First-principles data

Q: What does r2SCAN give for Ca2CuAuAs2 (P-6m2)?
A: The density of states at the Fermi energy including spin-orbit interaction is 0.015 per eV per atom.